| crystal | case | functional | remark | mean length of the stretching bonds [Å] |
|---|---|---|---|---|
| OH-terminated amorphous SiO2 (4.1 OH nm⁻²) | band of the Si-O stretch of O bonded to Hf and Si (one mode per cell) at the reacting site before the step O-H* + O-HfCl3* → (O)2HfCl2* + HCl (earlier: HfCl4 binds at O-H and loses Cl as HCl), simulation cell of 1.5 nm² | DFT (PBEsol) | one small patch, and a learned potential made the glass | 1.599 |